DFT results

| crystal | space group | theory | result |
|---|---|---|---|
| Tl3Bi3ZrTe8 | R-3m | r2SCAN+rVV10 | shortest Zr–Te distance 2.96 Å; shortest Bi–Te distance 3.13 Å; shortest Tl–Te distance 3.34 Å |
| tetragonal TaRuRhGe | I-4m2 | r²SCAN | shortest Ru–Ge distance 2.71 Å; shortest Ta–Rh distance 2.71 Å; shortest Ta–Ru distance 2.71 Å |
| orthorhombic RbH₂SeI | Pmma | r2SCAN+rVV10 | shortest H–Se distance 1.48 Å; shortest H–I distance 2.74 Å; shortest Rb–I distance 3.66 Å |
| IrPtGa4 | I41/amd | r²SCAN | shortest Ir–Ga distance 2.54 Å; shortest Pt–Ga distance 2.58 Å |
| monoclinic Sn₅TeSe₅ | C2/m | r2SCAN+rVV10 | shortest Sn–Se distance 2.79 Å; shortest Sn–Te distance 2.96 Å |
| monoclinic Ba₅NiAu | C2/c | r²SCAN | shortest Ba–Ni distance 2.88 Å; shortest Ba–Au distance 3.17 Å |
| monoclinic Ba₃Au₂Zn₄ | C2/m | r²SCAN | minimum Zn–Zn interatomic distance 2.63 Å; shortest Au–Zn distance 2.68 Å; shortest Ba–Zn distance 3.46 Å; shortest Ba–Au distance 3.48 Å |
| MgTi | P4/nmm | r²SCAN | minimum Ti–Ti interatomic distance 2.81 Å; minimum Mg–Mg interatomic distance 2.88 Å |
| monoclinic Na₂SrThBr₈ | P2/m | r2SCAN+rVV10 | shortest Na–Br distance 2.83 Å; shortest Th–Br distance 2.83 Å; shortest Sr–Br distance 2.92 Å |
| triclinic C₁₂H₈Br₂CoN₄ | P-1 | r2SCAN+rVV10 | shortest C–H distance 1.08 Å; shortest C–N distance 1.16 Å; minimum C–C interatomic distance 1.38 Å; shortest Co–N distance 2.11 Å; shortest Co–Br distance 2.58 Å |
| Tl4Bi3InS8 | R-3m | r2SCAN+rVV10 | shortest In–S distance 2.69 Å; shortest Bi–S distance 2.82 Å; shortest Tl–S distance 3.14 Å |
| LaUCd2Sb2O2 | P4mm | r²SCAN | shortest U–O distance 2.40 Å; shortest La–O distance 2.45 Å; shortest Cd–Sb distance 2.90 Å |
| orthorhombic ThPa₂Fe | Cmcm | r²SCAN | shortest Pa–Fe distance 2.55 Å; shortest Th–Fe distance 3.06 Å |
| Zr4AsTe5 | C2/m | r2SCAN+rVV10 | shortest Zr–As distance 2.65 Å; shortest Zr–Te distance 2.87 Å |
| monoclinic NaNi(SO₄)₂ | C2/m | r2SCAN+U | shortest S–O distance 1.45 Å; shortest Ni–O distance 1.97 Å; shortest Na–O distance 2.38 Å |
| trigonal CsYGeCl₆ | P312 | r2SCAN+rVV10 | shortest Y–Cl distance 2.64 Å; shortest Ge–Cl distance 2.66 Å; shortest Cs–Cl distance 3.43 Å |
| K2TiCl4F | P4/mmm | r2SCAN+U+rVV10 | shortest Ti–F distance 1.97 Å; shortest Ti–Cl distance 2.43 Å; shortest K–Cl distance 3.22 Å |
| tetragonal Ni₉CuAl₂ | P4/mmm | r²SCAN | shortest Ni–Cu distance 2.48 Å; minimum Ni–Ni interatomic distance 2.48 Å; shortest Ni–Al distance 2.49 Å |
| orthorhombic Sc₃CAs | Cmcm | r²SCAN | shortest Sc–C distance 2.27 Å; shortest Sc–As distance 2.75 Å |
| cubic CoRuP | F-43m | r²SCAN | shortest Co–P distance 2.31 Å; shortest Ru–P distance 2.31 Å |
| Y2Pd2Au | P4/mbm | r²SCAN | minimum Pd–Pd interatomic distance 2.75 Å; shortest Y–Pd distance 2.79 Å; shortest Pd–Au distance 2.97 Å |
| monoclinic TlAg₂CrF₈ | P2/m | r2SCAN+U | shortest Cr–F distance 1.88 Å; shortest Tl–F distance 2.09 Å; shortest Ag–F distance 2.37 Å |
| Pt2AuS4 | P2/m | r²SCAN | shortest Pt–S distance 2.33 Å; shortest Au–S distance 2.39 Å |
| orthorhombic FrP | P2₁2₁2₁ | r2SCAN+rVV10 | minimum P–P interatomic distance 2.25 Å; shortest Fr–P distance 3.48 Å |